First-principles data

At the r2SCAN+rVV10 level, aniline adsorbed on hydroxylated wurtzite ZnO(0001), with 5.6 bridging OH per nm² (coverage 0.92 per nm², intact) (remark: the slab has an unscreened polarization field; a bond of the surface opens) shows a shortest bond from adsorbate N to surface Zn of 2.17 Å, a shortest hydrogen bond (N-H···O, from the adsorbate's H to the acceptor) of 1.93 Å and a largest change in N-H bond length on adsorption of 0.023 Å.